DFT results

HSE06 gives Pt₆Rh₂Mn (#12) (remark: not the ground state) a magnetic moment of 0.6 μB per atom.
r2SCAN predicts that Ag₂Mn (#62) has a magnetic moment of 0.0 μB per atom.
rev-vdW-DF2 gives FeCo5Ga2 (I4/mmm) a magnetic moment of 1.1 μB per atom.
vdW-DF2 gives IrNaRbF₆ (#149) a magnetic moment of 0.1 μB per atom.